| Crystal | Space group | Case | Method | Remark | Result |
|---|---|---|---|---|---|
| WMoCSi | P3m1 | neutral Si vacancy defect, 36-site supercell, all Δμ = 0 relative to the elemental phases | vdW-DF-cx | doubtful: it includes the strain energy of another functional's geometry | energy of formation 1.81 eV |
| KYCdN2 | P-4m2 | - | MACE-MPA-0 (machine-learned potential) | - | cell volume per atom 23.4 Å^3/atom |
| CoAgAl2 (110) | P4/mmm | 6.0 Å thick | DFT (PBEsol) | - | average nearest-neighbor distance ⟨dNN⟩ 2.516 angstrom; slab thickness d between the centres of the outermost atoms 4.136 angstrom; shortest interatomic distance 2.375 angstrom |
| ZrTi2N3 | P-3m1 | (10-10) surface, 5.3 Å film | DFT (PBE) | - | average DOS within approximately ±0.2 eV of the Fermi level 0.530 states/eV per atom |